DFT results

Sr2GaSi in Amm2 was studied in r²SCAN+rVV10, where its ρ equals 3.90 g cm⁻³, its E_compound − E_competing phases equals 5 meV/atom, its atomisation energy per atom equals 3.48 eV per atom and its Fermi-level density of states equals 0.37 per eV per atom.
Ag in an interstitial position (Ag_{i}) in MgPt5 in Cmmm, orthorhombic was studied in r2SCAN (remark: with one Pt atom pushed out of its site), where its lattice volume expansion due to a single silver interstitial equals 29.9 Å³.
MgCdTe2 in Pmn2_1, orthorhombic was studied in r²SCAN+rVV10, where its compression modulus equals 40 GPa.
spinel ZnGa2O4 was studied in r2SCAN, where its ρ equals 6.15 g cm⁻³, its E_compound − E_competing phases equals -56 meV/atom and its atomisation energy per atom equals 4.62 eV per atom. In the lab, it shows a density of 6.08 g/cm³ (spinel, X-ray density).
Within an optimally tuned hybrid (PBE-based, with a spin-orbit correction), CdZnTe2 in I-42d, tetragonal is found to have a calculated difference between the minimum direct gap and the fundamental gap with the optimally tuned hybrid functional of 0.00 eV.
Within r²SCAN+rVV10, the (131) surface of Sc6O5 in C2/m is found to have a surface energy σ of 1.28 J/m².
Within r2SCAN, NdTaO4(010) surface in C2/c, monoclinic (remark: 4f levels left out) is found to have a VBM depth below vacuum of 7.39 eV.
Within r2SCAN, Ag2CuAsSe4 in I-42m is found to have a volume of 24.4 Å³/atom.